initially bare Mo(110), then modified (added F: 10.7 per nm²), recoil ejection of F from the surface, kick along the outward normal to the F atom, which has 2 F-Mo bonds to the surface and is outermost, 0.84 nm² cell at 0 K / DFT (r2SCAN) / mean length of its F-Mo bonds to the surface (before the kick): 2.09 Å / Bader charge of the kicked F (before the kick): -0.62 e / mean Bader charge of the Mo bonded to it (before the kick): 0.53 e